DFT results

According to DD-PBE0 on HSE06 geometries, the N_O defect in m-ZrO₂ (charge +2, spin 1/2, on the O site with 3 Zr at a mean 2.09 Å, about C1 symmetry, nucleus: Zr with 6 O at 2.06 to 2.27 Å and 1 N at 2.26 Å, 2.26 Å from the atom with the most spin) has a quadrupole coupling eQVzz/h of ⁹¹Zr of 21.0 MHz and a net spin on the atom (in its Voronoi cell) of -0.005 electrons.

At the r²SCAN on HSE06 geometries level, the F_O–V_O center in HfZrO₄ (Pc) (polar orthorhombic phase, Hf and Zr in alternate (001) planes, charge 0, spin 1/2, on the O site with 2 Hf and 1 Zr at a mean 2.11 Å and the O site with 2 Hf and 2 Zr at a mean 2.19 Å, about C1 symmetry, nucleus: Zr with 6 O at 2.05 to 2.27 Å, 3.53 Å from the atom with the most spin) (remark: not checked against measurements) shows a quadrupole coupling eQVzz/h of ⁹¹Zr of -23.2 MHz.